Computed values

1. bond-switching model of amorphous SiO2 at normal density, one NO molecule: transition-state theory on r2SCAN on r2SCAN+rVV10 geometries (remark: not checked against measurements; the glass is a bond-switching model; the search can miss sites where the gas takes an electron or reacts; uncertain by an order of magnitude or more; a real film may be far more permeable; in some cells one of the path's saddles is unconfirmed, so the barrier may be too low) log₁₀[P/(mol m⁻¹ s⁻¹ Pa⁻¹)] for the dilute gas at 25 °C, 5-cell median -27.3, log₁₀[P/(mol m⁻¹ s⁻¹ Pa⁻¹)] for the dilute gas at 200 °C, 5-cell median -23.0, log₁₀[P/(mol m⁻¹ s⁻¹ Pa⁻¹)] for the dilute gas at 400 °C, 5-cell median -20.7, log₁₀[P/(mol m⁻¹ s⁻¹ Pa⁻¹)] for the dilute gas at 900 °C, 5-cell median -18.3
2. amorphous phase of La2Si2O7, one Ar atom, at one cell's bottleneck, centred 1.72 Å from the nearest atom of the undisturbed glass, closest contact Ar to O 2.69 Å: transition-state theory on r2SCAN+rVV10 (remark: not checked against measurements; a learned potential made the glass; bonds of the glass change; what the saddle joins is unconfirmed; the top is approximate, as no saddle converged; uncertain by an order of magnitude or more; a real film may be far more permeable) log10 of that cell's dilute-gas permeability in mol/(m s Pa) at 25 °C -60.7, log10 of that cell's dilute-gas permeability in mol/(m s Pa) at 200 °C -43.5, log10 of that cell's dilute-gas permeability in mol/(m s Pa) at 400 °C -34.8, log10 of that cell's dilute-gas permeability in mol/(m s Pa) at 900 °C -25.9
3. amorphous SiO_x network with stoichiometry x = 1.5 (represented by Si44O66), one N2 molecule, at one cell's bottleneck, in a ring of 10 Si and 9 O atoms, centred 2.48 Å from the nearest atom of the undisturbed glass, closest contact N to O 2.71 Å: transition-state theory on r2SCAN+rVV10 (remark: not checked against measurements; the glass is a bond-switching model; uncertain by an order of magnitude or more; a real film may be far more permeable) log10 of that cell's dilute-gas permeability in mol/(m s Pa) at 25 °C -17.9, log10 of that cell's dilute-gas permeability in mol/(m s Pa) at 200 °C -16.7, log10 of that cell's dilute-gas permeability in mol/(m s Pa) at 400 °C -16.1, log10 of that cell's dilute-gas permeability in mol/(m s Pa) at 900 °C -15.3
4. amorphous phase of TiSi2O6, one Kr atom, at one cell's bottleneck, in a ring of 2 Ti, 4 Si and 6 O atoms, centred 2.2 Å from the nearest atom of the undisturbed glass, closest contact Kr to O 2.73 Å: transition-state theory on r2SCAN+rVV10 (remark: not checked against measurements; a learned potential made the glass; bonds of the glass change; uncertain by an order of magnitude or more; a real film may be far more permeable) log10 of that cell's dilute-gas permeability in mol/(m s Pa) at 25 °C -43.5, log10 of that cell's dilute-gas permeability in mol/(m s Pa) at 200 °C -32.8, log10 of that cell's dilute-gas permeability in mol/(m s Pa) at 400 °C -27.4, log10 of that cell's dilute-gas permeability in mol/(m s Pa) at 900 °C -21.9